Simulation summary

formula, symmetry, method, remark, energy of mixing from SrO2 and BaO2 in the Cmcm structure [meV/atom]
SrBaO₄, Amm2, PBE0-1/3, doubtful: the cell and its end members may not have kept one structure, 29.91